First-principles data

the oxygen vacancy with an added fluorine atom near the interface of orthorhombic Hf0.5Zr0.5O2(100) deposited on amorphous SiO2 (located 5.9 Å inside the orthorhombic Hf0.5Zr0.5O2 layer from interface 1) was studied in hybrid DFT (HSE06) (remark: one site in one model; not checked against measurements), where its binding energy (positive if bound) relative to interstitial F 3.5 Å into the orthorhombic Hf0.5Zr0.5O2 (Fermi level at the VBM of orthorhombic Hf0.5Zr0.5O2) equals 3.76 eV, its binding energy (positive if bound) relative to interstitial F 3.5 Å into the orthorhombic Hf0.5Zr0.5O2 (Fermi level at mid-gap of orthorhombic Hf0.5Zr0.5O2) equals 3.76 eV and its binding energy (positive if bound) relative to interstitial F 3.5 Å into the orthorhombic Hf0.5Zr0.5O2 (Fermi level at the CBM of orthorhombic Hf0.5Zr0.5O2) equals -0.19 eV.

Within r²SCAN+rVV10, a surface Ni atom (bonded to H and 4 Si, and to Si of the adsorbate; 0.2 Å above the adsorbate-free surface's top heavy atom) beside intact adsorbed SiH3(NMe2) on bare NiSi (010) substrate (Pnma axes, b < a, c) (coverage = 0.89/nm2) (remark: the thin slab distorts; the surface is metastable, as it has a lower form) is found to have a r(Ni-H) of 1.59 Å, a shortest Ni–Si bond of 2.25 Å, a length of the longest nickel–silicon bond of 2.39 Å and a r(Ni_surf–Si_ads) of 2.21 Å.

potassium metatantalate (KTaO3) (No. 221) (cubic perovskite structure, stretched along [100] with the remaining stresses relaxed to zero) was studied in DFT (r2SCAN) (remark: past the first instability in r2SCAN), where its E_strain at tensile strain ε = 1% equals 1.7 meV per atom, its E_strain at tensile strain ε = 2.5% equals 10.0 meV per atom, its E_strain at tensile strain ε = 5% equals 36.6 meV per atom, its E_strain at tensile strain ε = 7.5% equals 75.7 meV per atom, its E_strain at tensile strain ε = 10% equals 123.9 meV per atom and its E_strain at tensile strain ε = 12.5% equals 178.7 meV per atom.

the reaction Ni(CH2CHCH2)Cp(g) + 13 AlH(CH3)2(g) → NiAl3(s) + Al(CH2CHCH2)(CH3)2(g) + AlCp(g) + 8 Al(CH3)3(g) + 13/2 H2(g) was studied in r²SCAN+rVV10//rev-vdW-DF2 (remark: this method missed its lab check, putting depositions too far uphill), where its ΔE_elec of reaction equals -7.76 eV, its Gibbs free energy of reaction at 200 °C and 1 bar partial pressure of each gas equals -7.66 eV, its Gibbs free energy of reaction at 300 °C and 1 bar partial pressure of each gas equals -7.70 eV and its Gibbs free energy of reaction at 400 °C and 1 bar partial pressure of each gas equals -7.74 eV.

Within transition-state theory on r²SCAN+rVV10, the reaction N-AlMe2* + NH2 → N-AlMe(NH2)* + Me (ligand's substitution by a radical; following N-H* + AlMe3 → N-AlMe2* + CH4; the grafted Al is bonded to one N and one NH2 of the surface) on AlN(10-10) with Al-NH2 and N-H surface groups, one on each top Al and N atom (slab model with a 0.93 nm² lateral cell) (remark: not checked against measurements) is found to have a log10 of the gas-surface reaction rate in s⁻¹ per free site at a reactant gas pressure of 1 Torr and 100 °C of -6.7, a log10 of the gas-surface reaction rate in s⁻¹ per free site at a reactant gas pressure of 1 Torr and 200 °C of -4.7, a log10 of the gas-surface reaction rate in s⁻¹ per free site at a reactant gas pressure of 1 Torr and 300 °C of -3.4, a log10 of the gas-surface reaction rate in s⁻¹ per free site at a reactant gas pressure of 1 Torr and 400 °C of -2.5, a log10[k(100 °C)/s⁻¹], starting from the adsorbed state of -1.0 and a log10[k(200 °C)/s⁻¹], starting from the adsorbed state of 1.8.

Within DFT (r2SCAN), a Zn atom (bonded to 4 O; 2.45 Å from the defect) at interstitial H (charge -1; as a hydroxyl; nearest metals Zn at 2.4 Å, Zn at 2.5 Å, Zn at 2.6 Å, Zn at 2.6 Å and Ga at 3.2 Å) in amorphous Ga-Zn-O with Ga:Zn = 1:2 (remark: such values missed their lab check; a learned potential made the glass; metals trap two of the electrons, and in HSE06 such forms are almost never as stable as charge +1; includes a lasting rearrangement of the glass) is found to have a zinc-67 quadrupolar coupling C_Q of -24.4 MHz and a quadrupolar asymmetry of 0.72.

Within PBEsol on r²SCAN geometries, Ca on Ti's site in TiB2 (P6/mmm) (remark: not checked against measurements; may not be converged with the cell's size) is found to have a solution energy of Ca relative to bulk Ca and bulk Ti of 4.09 eV.

gaseous HfF2Cl (name: chlorodifluorohafnium) was studied in binary-encounter-Bethe (BEB) theory on G0W0 levels//ωB97X-D3(BJ) (remark: not checked against measurements), where its peak value of the total electron ionisation cross-section Q_ion equals 9.75 Å² and its electron energy at which the ionization cross section peaks equals 84 eV.